Formula & Symmetry & System & Theory & Result \\
\hline
cubic SnSr$_3$Se & Pm$\bar{3}$m & - & DFT-r2SCAN & density 3.926 g/cm³; mean distance to the nearest neighbour 3.139 Å; lattice constant a 5.797 Å; mean distance from the Se site to its 6 nearest neighbours 2.899 Å \\
tetragonal Cr$_2$YSi$_2$ & I4/mmm & biaxially strained by +2% in the (001) plane & DFT-PBEsol & strain normal to the (001) plane -1.250 % \\
monoclinic NbTlOBr$_4$ & C2 & biaxially strained by -0.8% in the (010) plane & DFT (LDA) & mean electron effective mass 0.76 m_e \\
rhombohedral In$_2$AgAu$_2$Pt & R3m & at 4.5 gigapascals & DFT-HSE06 & volume 20.5 Å³/atom \\